Q: What does r²SCAN ΔSCF give for a Ga atom (neighbours O at 1.83, 1.86, 1.86 and 1.88 Å; nearest metal Zn at 3.03 Å) in InGaZnO4 (amorphous, quench rate = 270 K/ps) (undefected host, quenched structure no. 2) (remark: not checked against measurements; a learned potential made the glass)?
A: The core-level Ga 2p binding-energy shift (relative to its element's mean in the defect-free film) is 0.20 eV.